* MoW₃S₈, two-dimensional structure, uniaxially strained in-plane by -1%, normal to a shortest lattice vector: GGA-PBEsol conduction band minimum below the vacuum level 3.92 eV
* BiSnSbTe₄, two-dimensional structure, in-plane εxx = εyy = -1.5%: HSE06@PBE (remark: doubtful) conduction band minimum below the vacuum level 3.86 eV
* BiSbSTe₂, two-dimensional structure, in-plane εxx = εyy = +3%: HSE06@PBE (remark: doubtful) conduction band minimum below the vacuum level 4.62 eV
* SnZrS₄, two-dimensional structure, uniaxially strained in-plane by -1%, normal to a shortest lattice vector: LDA conduction band minimum below the vacuum level 6.46 eV
* In₂ClBr, two-dimensional structure, in-plane εxx = εyy = +3%: GGA-PBEsol (remark: doubtful) conduction band minimum below the vacuum level 2.83 eV
* SnS₂, two-dimensional structure, in-plane εxx = εyy = +0.75%: PBE+D3(BJ) conduction band minimum below the vacuum level 5.21 eV
* Ga₂SeS, two-dimensional structure: GGA-PBEsol (remark: doubtful) conduction band minimum below the vacuum level 3.82 eV
* MoTe2, sheet, -0.5% biaxial strain in its plane: HSE conduction band minimum below the vacuum level 3.60 eV
* PbSnO2, sheet, +1% uniaxial strain in its plane, at right angles to a shortest lattice vector: GGA-PBE conduction band minimum below the vacuum level 2.21 eV
* In₂TeSe, two-dimensional structure: PW91 (remark: doubtful) conduction band minimum below the vacuum level 4.20 eV
* PtSSe, two-dimensional structure: GGA-PBE (remark: doubtful) conduction band minimum below the vacuum level 4.15 eV
* WMoSe3Te, sheet: GGA-PBEsol (remark: doubtful) conduction band minimum below the vacuum level 3.98 eV
* NbReS4, sheet, +4.8% biaxial strain in its plane: r²SCAN conduction band minimum below the vacuum level 5.17 eV
* Bi₂Se₃, two-dimensional structure: GGA-PBE conduction band minimum below the vacuum level 5.13 eV
* GeSe, two-dimensional structure: GGA-PBE conduction band minimum below the vacuum level 3.39 eV
* W₂SeS₃, two-dimensional structure: HSE06@PBE (remark: doubtful) conduction band minimum below the vacuum level 3.08 eV
* PtSnZr₂Se₈, two-dimensional structure, ε = +1.6% along the shortest lattice translation, zero transverse strain: LDA conduction band minimum below the vacuum level 5.41 eV
* Sb2Se2Te, sheet, +2.25% biaxial strain in its plane: r²SCAN (remark: doubtful) conduction band minimum below the vacuum level 5.03 eV
* SnCaO₂, two-dimensional structure: HSE06@PBE conduction band minimum below the vacuum level 1.82 eV
* Sb2Te3, sheet, -0.5% biaxial strain in its plane: HSE conduction band minimum below the vacuum level 4.21 eV
* BiSb₃Se₆, two-dimensional structure: LDA conduction band minimum below the vacuum level 5.36 eV
* MoO₃, two-dimensional structure: revPBE conduction band minimum below the vacuum level 6.50 eV
* Sb2SSeTe, sheet: PBE+D3(BJ) (remark: doubtful) conduction band minimum below the vacuum level 3.90 eV
* Ga₂TeSe, two-dimensional structure, in-plane εxx = εyy = +0.5%: GGA-PBEsol (remark: doubtful) conduction band minimum below the vacuum level 4.23 eV
* InOCl, two-dimensional structure, in-plane εxx = εyy = -1.2%: optB88-vdW conduction band minimum below the vacuum level 5.36 eV
* MoW₂S₃Se₃, two-dimensional structure: GGA-PBE (remark: doubtful) conduction band minimum below the vacuum level 3.72 eV
* BiInBr6, sheet, +2.4% biaxial strain in its plane: HSE conduction band minimum below the vacuum level 3.83 eV
* Sn₃GeSSe₇, two-dimensional structure, in-plane εxx = εyy = +2%: GGA-PBE (remark: doubtful) conduction band minimum below the vacuum level 5.58 eV
* InTe, two-dimensional structure, in-plane εxx = εyy = +2%: r2SCAN+rVV10 conduction band minimum below the vacuum level 4.01 eV
* InSb₃S₆, two-dimensional structure: GGA-PBEsol (remark: doubtful) conduction band minimum below the vacuum level 4.82 eV
* ZnSnBr6, sheet, +4% biaxial strain in its plane: HSE conduction band minimum below the vacuum level 4.99 eV
* BiCl₃, two-dimensional structure, uniaxially strained in-plane by -0.8%, normal to a shortest lattice vector: LDA conduction band minimum below the vacuum level 4.51 eV